{"formula": "ordered Mg0.4Cd0.6S", "sg": "R-3m", "case": "-1% equibiaxial strain in (10-10)", "xc": "PBEsol", "lowest zone-center optical phonon frequency (negative if imaginary) [cm-1]": 53.76}